Calculated properties

| Formula | System | Functional | Electron affinity χ [eV] |
|---|---|---|---|
| Sb2Te3 | free-standing 2D crystal | HSE06@PBE | 3.97 |